| compound | system | method | remark | ΔE of reaction with adsorbates at infinite separation [eV] |
|---|---|---|---|---|
| SiH(a) → H(a) + Si(a) on the Ru(0001) surface predosed with fluorine to a coverage of 11.8 atoms/nm² | A = 1.02 nm² | RPBE//rev-vdW-DF2 | not checked against measurements; an adsorbed state may be short-lived | 0.46 |